Computed values

Crystal	Space group	Method	V/N [A^3/atom]
SrAgNbO4	Cc	DFT (r2SCAN)	14.8